Simulation summary

Q: What does PBEsol on HSE06 geometries give for a complex of a Ga-site vacancy and antisite As on the Ga sublattice in ZB gallium arsenide (charge 0, spin 1/2, about C1 symmetry, nucleus: As with 4 Ga at 2.45 to 2.48 Å, 4.05 Å from the atom with the most spin) (remark: probably depends on the cell's size)?
A: The C_Q(⁷⁵As) is 9.37 MHz and the Voronoi spin population of the atom is 0.044 electrons.